Calculated properties

titanium disilicide (TiSi$_{2}$) [Fddd, no. 70], Re randomly substituted for Ti, 11.9 defects per 100 lattice sites, i.e. 36% of the Ti sublattice by LDA on PBEsol geometries => density of states at the Fermi level 0.35 states/(eV atom)
periodic (001) heterostructure of alternating SrTiO$_{3}$ and LaScO$_{3}$ perovskite layers, unstressed stack of alternating 1- and 1-cation-plane slabs, Pc by PBEsol (remark: not checked against measurements) => lowest zone-center optical phonon (40-atom cell, no LO-TO splitting) 61 cm-1, highest zone-center optical phonon (40-atom cell, no LO-TO splitting) 756 cm-1
Sb substituting for Si at the coincidence interface of tetragonal MoSi2(110) with Ti(0001), most stable site, one solute atom per 0.71 nm², matched at 4:9 surface cells, rotated by 0.1°, Ti strained by 2.8% and 2.5% by r2SCAN (remark: an idealized interface, with no sites tried inside the Ti; a lower structure may exist; a lower, rearranged form isn't counted) => shortest Sb-Mo distance from the solute 2.66 Å, shortest Sb-Si distance from the solute 2.73 Å, shortest Sb-Ti distance from the solute 2.74 Å, Voronoi volume of the Sb solute 15.8 Å³
one adsorbed Ni atom on a (110)-oriented Cu substrate compressed by 3% along both in-plane directions by r2SCAN+rVV10 (remark: this method missed its lab check on metal adatoms) => adsorption energy from the free atom (negative if bound) -3.805 eV
a-HfO$_{2}$ surface at a coverage of 6.7 F atoms per nm², band of the antisymmetric Hf-F stretch of F bonded to two Hf (one mode per cell), slab model with a cell area of 1.2 nm² by rev-vdW-DF2 (remark: one small patch, and a learned potential made the glass) => mean length of the stretching bonds 2.132 Å
initially bare GaN(10-10), after replacing 2 N by 3 O at 6.1 places per nm², reaction 2 N(surface) + 3/2 O2(g) → 3 O(surface) + N2(g), in-plane supercell area: 0.99 nm2 by rev-vdW-DF2//r2SCAN+rVV10 (remark: not checked against measurements) => mean reaction energy (from zero up to this coverage) -8.19 eV
a-InGaZnO$_{4}$ (6.9 OH/nm²), band of the Si-O stretch of O bonded to Ga and Si (one mode per cell) at the reacting site after the step O-H* + Si2Cl6 → O-Si(SiCl3)Cl2* + HCl (SiCl3 = trichlorosilyl), slab model with a cell area of 1.2 nm² by rev-vdW-DF2 (remark: such values missed their lab check in r2SCAN+rVV10; one small patch, and a learned potential made the glass; the product may have lower forms) => harmonic wavenumber 1001 cm-1
the gas-phase protolysis WCl6 + PH3 → W(PH2)Cl5 + HCl by ωB97X-D3(BJ) => activation entropy at 298 K and 1 bar (from separated reactants, singlet path) -141.9 J/(mol K), zero-point contribution to the activation enthalpy (from separated reactants, singlet path) 2.7 kJ/mol
amorphous In-Ga-Zn-O (In:Ga:Zn = 4:2:3), O atom (bonded to 1 In, 1 Ga and 1 Zn; 2.74 Å from the defect) at an O vacancy (charge 0; the missing O was bonded to 2 In and 2 Zn; nearest metals Zn at 1.8 Å, In at 1.9 Å, Zn at 2.1 Å, In at 2.4 Å and Ga at 3.4 Å) by r2SCAN (remark: such values missed their lab check; a learned potential made the glass) => quadrupole coupling C_Q of ¹⁷O 4.31 MHz, field-gradient asymmetry η 0.52
H/Si(110) surface, H-covered everywhere but the reaction site, reaction H2O(g) → OH* + H* (dissociative adsorption) at two top atoms that face each other across a trough (bare Si and bare Si), 1.25 nm² simulation cell by r2SCAN+rVV10 (remark: not checked against measurements) => adsorption energy before reaction (negative if bound) -0.18 eV, reaction energy (from the separated reactants to the product) -2.87 eV
SiHN(CH$_{3}$)$_{2}$* dissociation into SiN(CH$_{3}$)$_{2}$* + H* on ScSi(010) (Sc/Si termination, c < a < b setting) by RPBE//rev-vdW-DF2 (remark: not checked against measurements) => reaction energy (each species adsorbed separately) -0.21 eV
gaseous InMe(NH2)2, name: diamido(methyl)indium by G0W0@ωB97X-D3(BJ)//ωB97X-D3(BJ) (remark: not checked against measurements) => binding energy of occupied level 2 (counted from the highest, with levels of like energy grouped) 9.5 eV, binding energy of occupied level 3 (counted from the highest, with levels of like energy grouped) 10.4 eV, binding energy of occupied level 4 (counted from the highest, with levels of like energy grouped) 11.7 eV, binding energy of occupied level 5 (counted from the highest, with levels of like energy grouped) 14.1 eV, binding energy of occupied level 6 (counted from the highest, with levels of like energy grouped) 14.3 eV, binding energy of occupied level 7 (counted from the highest, with levels of like energy grouped) 15.7 eV
fluorinated m-ZrO$_{2}$($\bar{1}$11) with 18.0 F/nm², reaction Zr* + 4 F* + Ga(NMe2)3(g) → Zr vacancy + ZrF3(NMe2)(g) + GaF(NMe2)2(g) at a top Zr atom (originally bonded to 6 F; already out on the surface, 6.4 Å from its lattice site), rebuilt surface geometry, in-plane cell area 1.33 nm² by HSE06-D3(BJ)//r2SCAN+rVV10 (remark: r2SCAN+rVV10 missed its lab check on which materials etch; the surface has many rebuilt forms, and lower ones may exist; the surface is metastable, as it has a lower form) => overall reaction energy per atom removed 2.84 eV
gaseous BCl3(PH3), name: trichloro(phosphine)boron by G0W0@ωB97X-D3(BJ)//ωB97X-D3(BJ) => binding energy of occupied level 1 (counted from the highest, with levels of like energy grouped) 10.7 eV, binding energy of occupied level 2 (counted from the highest, with levels of like energy grouped) 11.2 eV, binding energy of occupied level 3 (counted from the highest, with levels of like energy grouped) 11.8 eV, binding energy of occupied level 4 (counted from the highest, with levels of like energy grouped) 14.1 eV, binding energy of occupied level 5 (counted from the highest, with levels of like energy grouped) 14.5 eV, binding energy of occupied level 6 (counted from the highest, with levels of like energy grouped) 16.2 eV
α-cristobalite SiO2(101) with 4.9 single silanols per nm², band of the Hf-O stretch of OH bonded to Hf (mixed with the motion of the slab's own bonds; Hf-O stretch of O bonded to Hf and Si; 2 modes per cell) at the reacting site after the step O-HfI3* + H2O → O-HfI2(OH)* + HI (earlier: HfI4 binds at O-H and loses I as HI), 1.6 nm² cell by r2SCAN+rVV10 (remark: such values missed their lab check in r2SCAN+rVV10; the product may have lower forms; less sure, as it couples to atoms that were held) => harmonic wavenumber (intensity-weighted mean) 591 cm-1, harmonic wavenumber with D in place of H 588 cm-1
a free-standing (111) film of 6 cation layers cut from polar orthorhombic (Pca21) HfO2, polar axis c, 1×2 cell, with 2 × (OH⁻ added on the positive face and H⁺ added on the negative face), doped with 2 La for Hf and 1 O vacancy per 90 Å² cell, dopants in the outermost cation layer at the polarization's negative face by one-shot HSE06 on r2SCAN+rVV10 orbitals and geometries (remark: the same calculation in r2SCAN+rVV10 missed its lab check; includes a lasting rearrangement of the host) => segregation energy from the film's middle (negative if favorable) -1.803 eV per La